First-principles data

KHoBeF6 in P2_1/m / DFT-r2SCAN / phonon free energy Fph(50 K) 57 meV/atom / phonon free energy Fph(100 K) 55 meV/atom / phonon free energy Fph(200 K) 43 meV/atom / phonon free energy Fph(298 K) 22 meV/atom / phonon free energy Fph(600 K) -80 meV/atom / phonon free energy Fph(1000 K) -272 meV/atom
Cd4OF6 in P42/nmc / DFT-r2SCAN / phonon free energy Fph(50 K) 42 meV/atom / phonon free energy Fph(100 K) 39 meV/atom / phonon free energy Fph(200 K) 25 meV/atom / phonon free energy Fph(298 K) 0.0 meV/atom / phonon free energy Fph(600 K) -116 meV/atom / phonon free energy Fph(1000 K) -327 meV/atom
ordered InAs0.5P0.5 in P-4m2 / r²SCAN+rVV10 / phonon free energy Fph(50 K) 32 meV/atom / phonon free energy Fph(100 K) 27 meV/atom / phonon free energy Fph(200 K) 6 meV/atom / phonon free energy Fph(298 K) -25 meV/atom / phonon free energy Fph(600 K) -164 meV/atom / phonon free energy Fph(1000 K) -406 meV/atom
C13H14Cl2CoN2 in Imm2 / r²SCAN+rVV10 / phonon free energy Fph(50 K) 213 meV/atom / phonon free energy Fph(100 K) 211 meV/atom / phonon free energy Fph(200 K) 206 meV/atom / phonon free energy Fph(298 K) 197 meV/atom / phonon free energy Fph(600 K) 150 meV/atom / phonon free energy Fph(1000 K) 52 meV/atom
pyrochlore holmium dititanate / DFT-r2SCAN / phonon free energy Fph(50 K) 63 meV/atom / phonon free energy Fph(100 K) 60 meV/atom / phonon free energy Fph(200 K) 49 meV/atom / phonon free energy Fph(298 K) 30 meV/atom / phonon free energy Fph(600 K) -65 meV/atom / phonon free energy Fph(1000 K) -246 meV/atom
SrZnCr2O8 in R-3 / DFT-r2SCAN / phonon free energy Fph(50 K) 72 meV/atom / phonon free energy Fph(100 K) 70 meV/atom / phonon free energy Fph(200 K) 59 meV/atom / phonon free energy Fph(298 K) 40 meV/atom / phonon free energy Fph(600 K) -53 meV/atom / phonon free energy Fph(1000 K) -230 meV/atom
P3N3Cl3F3 in Cmc2_1 / r²SCAN+rVV10 / phonon free energy Fph(50 K) 82 meV/atom / phonon free energy Fph(100 K) 79 meV/atom / phonon free energy Fph(200 K) 65 meV/atom / phonon free energy Fph(298 K) 45 meV/atom / phonon free energy Fph(600 K) -49 meV/atom / phonon free energy Fph(1000 K) -227 meV/atom
CuMn2CrO6 in P1 / r²SCAN+U / phonon free energy Fph(50 K) 70 meV/atom / phonon free energy Fph(100 K) 70 meV/atom / phonon free energy Fph(200 K) 63 meV/atom / phonon free energy Fph(298 K) 50 meV/atom / phonon free energy Fph(600 K) -25 meV/atom / phonon free energy Fph(1000 K) -181 meV/atom